DFT results

orthorhombic NaO2Cl (space group Cmcm) was studied in PBEsol, where its directional harmonic mean hole mass ⟨1/mh*⟩⁻¹ equals 2.182 m_e, its Hill-averaged shear modulus GH equals 9.15 GPa, its Young's modulus E in the Hill approximation equals 23.77 GPa, its Voigt-Reuss-Hill Poisson ratio ν_VRH equals 0.300 and its longitudinal sound velocity vl (polycrystalline) equals 3.584 km/s.

Within r2SCAN+D3(BJ), triclinic Hg2I4BrCl (space group P1) (remark: doubtful) is found to have a directional harmonic mean hole mass ⟨1/mh*⟩⁻¹ of 1.744 m_e.

FrScS2 (space group P63/mmc) was studied in PBEsol, where its directional harmonic mean hole mass ⟨1/mh*⟩⁻¹ equals 0.490 m_e, its Hill-averaged shear modulus GH equals 30.46 GPa, its Young's modulus E in the Hill approximation equals 76.22 GPa, its elastic modulus C11 equals 88.62 GPa and its elastic modulus C12 equals 30.60 GPa.

rhombohedral InScNa2I6 (space group R3) was studied in PBEsol, where its directional harmonic mean hole mass ⟨1/mh*⟩⁻¹ equals 1.898 m_e, its Hill-averaged shear modulus GH equals 5.13 GPa, its Young's modulus E in the Hill approximation equals 13.81 GPa, its elastic modulus C11 equals 20.51 GPa and its elastic modulus C12 equals 11.29 GPa.